DFT results

Calculations on Ba$_2$LaZnSe$_5$ (Cmc2$_1$, No. 36) with r2SCAN+rVV10 yield a formation energy of -1.84 eV per atom.
With r2SCAN + spin-orbit coupling, we obtain for ZnO (zinc oxide) (P6$_3$mc, No. 186) a valence spin splitting of 0.00 meV and a conduction spin splitting of 0.00 meV.
Calculations on MgCoMn$_3$O$_8$ (R-3m, No. 166) with r2SCAN+U yield a mean Bader basin volume (Mg) of 4.5 Å³, a mean Bader basin volume (Co) of 9.7 Å³, a mean Bader basin volume (Mn) of 6.7 Å³ and a mean Bader basin volume (O) of 13.5 Å³.
Calculations on Hf$_2$RuIr (Cmcm, No. 63) with r2SCAN yield a calculated band gap of 0.00 eV.